DFT results

gas-phase dissociative electron attachment e⁻ + tBuSH → CH3C(CH2)(CH3)SH + H⁻, parent molecule: tert-butanethiol by CCSD(T)//ωB97X-D3(BJ) (remark: not checked against measurements) => 0 K thermochemical limit for the reaction 3.55 eV
Br atom elimination from SbO₂Br upon gas-phase electron capture to leave the SbO₂⁻ anion by CCSD(T)//ωB97X-D3(BJ) (remark: not checked against measurements) => 0 K thermochemical limit for the reaction -1.48 eV